We ran r2SCAN on Hf2V3Pt (R-3m) (+1.5% uniaxial strain along [0001]) and found that its density of states N(E) averaged over approximately E_F ± 0.2 eV is 0.755 states/eV per atom, its ΔE vs. the undeformed cell is 2.455 meV atom⁻¹ and its stress along the uniaxial loading direction (positive for tension) is 3.467 GPa.
We ran v2-sregTM on CaIrCuZn (No. 160) and found that its density of states N(E) averaged over approximately E_F ± 0.2 eV is 0.431 states/eV per atom and its average v_F is 5.238 10⁵ m/s.
When Ag2NiSi (No. 194) is calculated with WC, the density of states N(E) averaged over approximately E_F ± 0.2 eV is 0.461 states/eV per atom.
When Ba2TaSnO6 (P4/mmm) (+0.75% uniaxial strain along [110]) is calculated with HSE06, the density of states N(E) averaged over approximately E_F ± 0.2 eV is 0.076 states/eV per atom, the ΔE vs. the undeformed cell is 0.555 meV atom⁻¹ and the stress along the uniaxial loading direction (positive for tension) is 1.627 GPa.
When SrAgLiSi2 (No. 119) is calculated with r2SCAN+SOC, the density of states N(E) averaged over approximately E_F ± 0.2 eV is 0.329 states/eV per atom.
We ran HSE06 on Zr2V3Ir (No. 166) and found that its density of states N(E) averaged over approximately E_F ± 0.2 eV is 0.287 states/eV per atom.
When MoGeAs (P4/nmm) (on the lattice of NbGeAs) is calculated with LDA (VWN), the density of states N(E) averaged over approximately E_F ± 0.2 eV is 0.767 states/eV per atom.
When VHfTaC3 (Imm2) is calculated with r2SCAN+SOC, the density of states N(E) averaged over approximately E_F ± 0.2 eV is 0.380 states/eV per atom.
When Y2PtCu (No. 38) is calculated with HSE06, the density of states N(E) averaged over approximately E_F ± 0.2 eV is 0.484 states/eV per atom and the average v_F is 5.064 10⁵ m/s.
We ran BEEF-vdW on CoNiB2 (No. 38) (at 12 GPa) and found that its density of states N(E) averaged over approximately E_F ± 0.2 eV is 0.501 states/eV per atom, its average v_F is 3.367 10⁵ m/s, its ħω_p (directional average) is 4.901 eV and its direction-averaged resistivity scaling figure of merit (ρ_0λ) is 8.048 10⁻¹⁶ Ω m².
When Sn3Si4C3 (No. 160) (+3% biaxial strain in the (0001) plane, other dimensions held) is calculated with PBEsol (remark: doubtful), the density of states N(E) averaged over approximately E_F ± 0.2 eV is 0.203 states/eV per atom and the ΔE vs. the undeformed cell is 16.71 meV atom⁻¹.
We ran HISS on B11 TiAu and found that its density of states N(E) averaged over approximately E_F ± 0.2 eV is 0.352 states/eV per atom and its average v_F is 6.330 10⁵ m/s.